First-principles data

formula; space group; theory; result; observed
4H-SZn; -; HSE06 hybrid DFT; calculated bandgap energy 3.32 eV; band gap = 3.85 eV (4H)
TaWCoRu5; Immm; HISS; volume per atom 13.5 Å³/atom; -
Pd5Sn7; I4mm; r2SCAN meta-GGA; "unit cell dimension a 8.745 Å; lattice constant c 6.615 Å; density 8.948 g/cm^3; mean nearest-neighbour (NN) spacing 2.693 Å"; -
tetragonal BLaNRu; P4/nmm, No. 129; DFT (PBEsol); "mean density of states in a window of roughly ±0.2 eV centred on EF 0.429 states/eV per atom; G_Hill 63.75 GPa; E_VRH 171.6 GPa; C11 242.5 GPa; C12 185.1 GPa; C13 128.5 GPa"; -